DFT results

## In2Ag2Sc2La (R-3m)
DFT (r2SCAN) results
nearest neighbours (Sc–Ag): 2.83 Å
nearest neighbours (Ag–In): 2.85 Å
nearest neighbours (La–In): 3.42 Å

## GaSr3P3 (Cmce)
DFT (r2SCAN) results
r2SCAN gap without the coupling: 1.01 eV

## Al3ZnCa3Si2 (P-62m)
DFT (r2SCAN) results
field gradient Vzz (Si): -4.63 ×10²¹ V/m²
field gradient's asymmetry (Si): 0.00

## ZnAuCu2Mg2Sc2 (P-4m2)
DFT (r2SCAN) results
wavelength (dip in reflectance): 440 nm
reflectance (dip in reflectance): 37 %